With r2SCAN meta-GGA, we obtain for amorphous Si61Ca15Mg13B11 oxynitride with 45% N (remark: a learned potential made the glass) a DC dielectric constant of 8.11.
Calculations on melt-quenched amorphous Nb0.54Ti0.3Si0.16O2.27 with r²SCAN with HSE06's shift (remark: a learned potential made the glass) yield a theoretical Tauc band gap of 4.25 eV and an index of refraction (n) for 633 nm light of 2.090.